compound & system & functional & remark & initial-state energy relative to the isolated neutral dangling bond, gas-phase H2 and a hole at the Si valence-band maximum [eV] & energy at the top of the reaction barrier, taking an isolated uncharged dangling bond plus free H2 plus a hole at the silicon valence-band top as zero [eV] \\
\hline
Si dangling bond bonded to two O atoms and one Si atom near the interface between SiO2 and Si(001) in model 2 & 0.9 Å into the amorphous SiO2 from interface 1, total charge +1, reaction: Si-H + H in a bond of the channel → bare Si + H2 & DFT-HSE06 & one path at one site in one model; the bonds that change differ from those named; this method missed its lab check & -0.71 & 0.69 \\